Q: What does DFT-PBEsol give for BaAgBr3 (C2/m)?
A: The polycrystalline shear wave velocity is 1.305 km s⁻¹ and the Θ_D (elastic) is 136.8 K.

Q: What does DFT (r2SCAN) give for LaPd4Al3 (R-3m, rhombohedral)?
A: The calculated bandgap energy is 0.00 eV.

Q: What does PET-OMAD-S (machine-learned potential) give for Ga4AlAs3N2 (C2, monoclinic) (under an applied pressure of 8 GPa) (remark: without LO-TO splitting)?
A: The top zone-centre optical mode is 654 1/cm.

Task: estimate the DFT (r2SCAN) result for SrCa3Mg2Se6 (C2).
Answer: calculated bandgap energy 2.77 eV

Q: What does GFN1-xTB (tight binding) give for laitakarite (Bi4Se3) (uniaxially strained by -3% along [1-100])?
A: The lowest q = 0 optical phonon frequency ν_opt (minus sign if imaginary) is 22.28 1/cm.

Q: What does DFT (r2SCAN) give for VPd3 (Pm-3m) (remark: not the ground state; without LO-TO splitting)?
A: The top zone-centre optical mode is 211 1/cm.

Q: What does DFT (r2SCAN) give for TiAl7 (Fm-3m)?
A: The density of states within about 0.2 eV of the Fermi energy is 0.605 states/eV per atom.

Q: What does DFT (r2SCAN) give for MgAuZn2Se4 (I-42m, tetragonal) (under biaxial strain of -1.2% in the (001) plane)?
A: The V/N is 24.0 Å³/atom.